Computed values

We ran r²SCAN+rVV10 on AuLaSrTe<sub>3</sub> (P2<sub>1</sub>/m) and found that its mean Bader basin volume (Sr) is 20.7 Å³, its mean Bader basin volume (La) is 22.8 Å³, its mean Bader basin volume (Au) is 25.2 Å³ and its mean Bader basin volume (Te) is 43.6 Å³. We ran r2SCAN on Ag<sub>7</sub>Pd<sub>5</sub>Ba (Imm2) and found that its width of hyperbolic range is 0.00 eV and its mean interband ε2 from 800 to 2500 nm is 38.